According to DFT-r2SCAN, AlMo<sub>2</sub>Ge<sub>3</sub> (space group P1, triclinic) has a Bader partial charge averaged over Mo sites of -0.07 e, a Bader partial charge averaged over Al sites of 1.55 e and a Bader partial charge averaged over Ge sites of -0.47 e.

According to DFT-r2SCAN, GaIr<sub>2</sub>Zr<sub>2</sub> (space group C2/c, monoclinic) has a Bader partial charge averaged over Zr sites of 1.67 e, a Bader partial charge averaged over Ir sites of -1.60 e and a Bader partial charge averaged over Ga sites of -0.15 e.

At the DFT-r2SCAN level, Zr<sub>3</sub>HfSb<sub>4</sub> (space group P3m1, trigonal) shows a Bader partial charge averaged over Hf sites of 1.50 e, a Bader partial charge averaged over Zr sites of 1.46 e and a Bader partial charge averaged over Sb sites of -1.47 e.

According to DFT-r2SCAN, In<sub>4</sub>PtNiSr<sub>2</sub> (space group Amm2, orthorhombic) has a Bader partial charge averaged over Sr sites of 1.35 e, a Bader partial charge averaged over Ni sites of -0.76 e, a Bader partial charge averaged over Pt sites of -1.48 e and a Bader partial charge averaged over In sites of -0.12 e.